Simulation summary

amorphous InGaZnO4 quenched at 270 K/ps, In atom (with a share of the trapped electrons; neighbours O at 2.19, 2.21, 2.22, 2.34 and 2.52 Å; nearest metal In at 2.66 Å; 4.64 Å from the defect) at an O vacancy holding one H (charge -1; as H on metal; the missing O was bonded to 1 In, 1 Ga and 1 Zn; nearest metals Zn at 1.5 Å, Ga at 2.0 Å, In at 2.8 Å, In at 3.2 Å and Ga at 3.3 Å) by LAK ΔSCF on r²SCAN geometries (remark: not checked against measurements; a learned potential made the glass; it may ionize in a larger cell; metals trap two of the electrons, and in HSE06 such forms are almost never as stable as charge +1; without the cell's charged background, about 0.2 eV higher per unit of positive charge) → ΔEB(In 3d) with respect to the pristine-film In average -0.47 eV